First-principles data

O3-potassium chromium disulfide, (11-20) facet, 5.4 Å thick film by PBE → E_surf 0.61 J m-2
L12 FePd3, (111) facet, 8.8 Å thick film by MEAM (force field) → E_surf 1.78 J m-2
ordered Mg0.2Hg0.8Te in I-4m2, (100) facet, 6.9 Å thick film by PBEsol → E_surf 0.23 J m-2
zirconium orthogermanate (ZrGeO4) in C2/m, (100) facet, 5.6 Å thick film by rigid-ion Morse (force field) → E_surf 1.19 J m-2
TiVN2 in P4/mmm, (110) surface, 8.3 Å film by LDA (remark: doubtful: it includes the strain energy of another functional's geometry) → E_surf 1.63 J m-2
BeSnAs2 in R3m, (11-20) facet, 6.0 Å thick film by MACE-MPA-0+D3(BJ) (machine-learned potential) → E_surf 0.82 J m-2
TiTaAlC in P-3m1, (10-10) facet, 8.0 Å thick film by PBE → E_surf 2.75 J m-2
orthorhombic platinum monosilicide, (001) facet, 8.9 Å thick film by PBEsol → E_surf 1.73 J m-2
TiMo in Cmme, (010) surface, 6.8 Å film by LDA → E_surf 2.56 J m-2
t-zirconium oxide, (100) facet, 7.2 Å thick film by WC (remark: doubtful: it includes the strain energy of another functional's geometry) → E_surf 1.15 J m-2 [measured: ZrO2 (tetragonal, P42/nmc): mean surface energy 0.9 J/m² (nanostructure, surface enthalpy, nanocrystalline samples, area from XRD crystallite size, oxide melt solution calorimetry)]
HfZr3O8 in Immm, (001) surface, 10.4 Å film by MACE-MPA-0 (machine-learned potential) → E_surf 0.89 J m-2
ordered ZnSe0.8Te0.2 in R3m, (11-20) facet, 6.0 Å thick film by LDA → E_surf 0.50 J m-2